Computed values

Crystal & Symmetry & Functional & Result \\
\hline
ordered Sr0.75Ca0.25Se & No. 65 & r²SCAN+rVV10 & rms atomic displacement of strontium per Cartesian direction at 298 K 0.094 Å; rms atomic displacement of calcium per Cartesian direction at 298 K 0.102 Å; rms atomic displacement of selenium per Cartesian direction at 298 K 0.094 Å \\
vacancy-ordered double perovskite Cs2SnBr6 & Fm-3m & r²SCAN+rVV10 & rms atomic displacement of cesium per Cartesian direction at 298 K 0.167 Å; rms atomic displacement of tin per Cartesian direction at 298 K 0.131 Å; rms atomic displacement of bromine per Cartesian direction at 298 K 0.160 Å \\
defect chalcopyrite MnGa2S4 & - & DFT (r2SCAN) & rms atomic displacement of manganese per Cartesian direction at 298 K 0.112 Å; rms atomic displacement of gallium per Cartesian direction at 298 K 0.101 Å; rms atomic displacement of sulfur per Cartesian direction at 298 K 0.104 Å \\
La4Pb3 intermetallic & No. 220 & DFT (r2SCAN) & rms atomic displacement of lanthanum per Cartesian direction at 298 K 0.105 Å; rms atomic displacement of lead per Cartesian direction at 298 K 0.104 Å \\
Hf3GeN2 & P63/mmc & DFT (r2SCAN) & rms atomic displacement of hafnium per Cartesian direction at 298 K 0.058 Å; rms atomic displacement of germanium per Cartesian direction at 298 K 0.096 Å; rms atomic displacement of nitrogen per Cartesian direction at 298 K 0.064 Å \\
BaSrO2 & R-3m & DFT (r2SCAN) & rms atomic displacement of barium per Cartesian direction at 298 K 0.090 Å; rms atomic displacement of strontium per Cartesian direction at 298 K 0.085 Å; rms atomic displacement of oxygen per Cartesian direction at 298 K 0.100 Å \\
barium yttrium cobalt oxide (BaYCo2O5) & No. 1 & r²SCAN+U & rms atomic displacement of barium per Cartesian direction at 298 K 0.088 Å; rms atomic displacement of yttrium per Cartesian direction at 298 K 0.072 Å; rms atomic displacement of cobalt per Cartesian direction at 298 K 0.070 Å; rms atomic displacement of oxygen per Cartesian direction at 298 K 0.088 Å \\
tin oxide (Sn5O6) & No. 14 & r²SCAN+rVV10 & rms atomic displacement of tin per Cartesian direction at 298 K 0.095 Å; rms atomic displacement of oxygen per Cartesian direction at 298 K 0.107 Å \\
YBi(PO4)2 & No. 119 & DFT (r2SCAN) & rms atomic displacement of yttrium per Cartesian direction at 298 K 0.070 Å; rms atomic displacement of bismuth per Cartesian direction at 298 K 0.072 Å; rms atomic displacement of phosphorus per Cartesian direction at 298 K 0.066 Å; rms atomic displacement of oxygen per Cartesian direction at 298 K 0.090 Å \\
Na3BO3 & No. 14 & DFT (r2SCAN) & rms atomic displacement of sodium per Cartesian direction at 298 K 0.116 Å; rms atomic displacement of boron per Cartesian direction at 298 K 0.089 Å; rms atomic displacement of oxygen per Cartesian direction at 298 K 0.113 Å \\
Tl6SCl4 & No. 128 & r²SCAN+rVV10 & rms atomic displacement of thallium per Cartesian direction at 298 K 0.176 Å; rms atomic displacement of sulfur per Cartesian direction at 298 K 0.133 Å; rms atomic displacement of chlorine per Cartesian direction at 298 K 0.174 Å \\
calcium magnesium oxide (Ca2MgO3) & No. 164 & DFT (r2SCAN) & rms atomic displacement of calcium per Cartesian direction at 298 K 0.067 Å; rms atomic displacement of magnesium per Cartesian direction at 298 K 0.081 Å; rms atomic displacement of oxygen per Cartesian direction at 298 K 0.074 Å \\
orthorhombic LaRhO3 & - & DFT (r2SCAN) & rms atomic displacement of lanthanum per Cartesian direction at 298 K 0.073 Å; rms atomic displacement of rhodium per Cartesian direction at 298 K 0.057 Å; rms atomic displacement of oxygen per Cartesian direction at 298 K 0.083 Å \\
zinc beryllium selenide (ZnBeSe2) & No. 122 & DFT (r2SCAN) & rms atomic displacement of zinc per Cartesian direction at 298 K 0.100 Å; rms atomic displacement of beryllium per Cartesian direction at 298 K 0.097 Å; rms atomic displacement of selenium per Cartesian direction at 298 K 0.083 Å \\
body-centered cubic W & - & DFT (r2SCAN) & rms atomic displacement of tungsten per Cartesian direction at 298 K 0.045 Å \\
AgIn(SeO4)2 & No. 12 & DFT (r2SCAN) & rms atomic displacement of silver per Cartesian direction at 298 K 0.162 Å; rms atomic displacement of indium per Cartesian direction at 298 K 0.100 Å; rms atomic displacement of selenium per Cartesian direction at 298 K 0.098 Å; rms atomic displacement of oxygen per Cartesian direction at 298 K 0.135 Å \\
magnesium gallium tantalum nitride (Mg2GaTaN4) & No. 31 & DFT (r2SCAN) & rms atomic displacement of magnesium per Cartesian direction at 298 K 0.074 Å; rms atomic displacement of gallium per Cartesian direction at 298 K 0.065 Å; rms atomic displacement of tantalum per Cartesian direction at 298 K 0.057 Å; rms atomic displacement of nitrogen per Cartesian direction at 298 K 0.071 Å \\
cubic antiperovskite Sr3BiN & - & r²SCAN+rVV10 & rms atomic displacement of strontium per Cartesian direction at 298 K 0.108 Å; rms atomic displacement of bismuth per Cartesian direction at 298 K 0.098 Å; rms atomic displacement of nitrogen per Cartesian direction at 298 K 0.088 Å \\
Ba3Si2P4 & No. 15 & r²SCAN+rVV10 & rms atomic displacement of barium per Cartesian direction at 298 K 0.114 Å; rms atomic displacement of silicon per Cartesian direction at 298 K 0.091 Å; rms atomic displacement of phosphorus per Cartesian direction at 298 K 0.100 Å \\
tetragonal Tm2Ge2O7 & - & DFT (r2SCAN) & rms atomic displacement of thulium per Cartesian direction at 298 K 0.063 Å; rms atomic displacement of germanium per Cartesian direction at 298 K 0.063 Å; rms atomic displacement of oxygen per Cartesian direction at 298 K 0.087 Å \\
NaZnPO4 & P21/c & DFT (r2SCAN) & rms atomic displacement of sodium per Cartesian direction at 298 K 0.128 Å; rms atomic displacement of zinc per Cartesian direction at 298 K 0.101 Å; rms atomic displacement of phosphorus per Cartesian direction at 298 K 0.090 Å; rms atomic displacement of oxygen per Cartesian direction at 298 K 0.124 Å \\
defect chalcopyrite CdAl2Se4 & I-4 & r²SCAN+rVV10 & rms atomic displacement of cadmium per Cartesian direction at 298 K 0.124 Å; rms atomic displacement of aluminum per Cartesian direction at 298 K 0.104 Å; rms atomic displacement of selenium per Cartesian direction at 298 K 0.106 Å \\
Ba2La2ZnW2O12 & No. 148 & DFT (r2SCAN) & rms atomic displacement of barium per Cartesian direction at 298 K 0.090 Å; rms atomic displacement of lanthanum per Cartesian direction at 298 K 0.078 Å; rms atomic displacement of zinc per Cartesian direction at 298 K 0.078 Å; rms atomic displacement of tungsten per Cartesian direction at 298 K 0.062 Å; rms atomic displacement of oxygen per Cartesian direction at 298 K 0.095 Å \\
ilmenite-type ZnSiO3 & No. 148 & DFT (r2SCAN) & rms atomic displacement of zinc per Cartesian direction at 298 K 0.073 Å; rms atomic displacement of silicon per Cartesian direction at 298 K 0.057 Å; rms atomic displacement of oxygen per Cartesian direction at 298 K 0.065 Å \\